First-principles data

When substitutional F on the O site complexed with substitutional Ca on the Y site in cubic yttrium(III) oxide (charge -1, spin 1/2, on the Y site with 6 O at a mean 2.28 Å, about C1 symmetry, nucleus: Y with 5 O at 2.22 to 2.33 Å and 1 F at 2.42 Å, 4.0 Å from the atom with the most spin) is calculated with HSE (remark: hardly checked against measurements for such a metal; the orbital term is left out, and may be large; the isotropic part lacks core polarization), the ⁸⁹Y HFC principal value (smallest in magnitude) is -29.1 MHz, the intermediate-magnitude principal component of A(⁸⁹Y) is -29.9 MHz and the largest-magnitude principal value of the ⁸⁹Y hyperfine tensor is -39.8 MHz.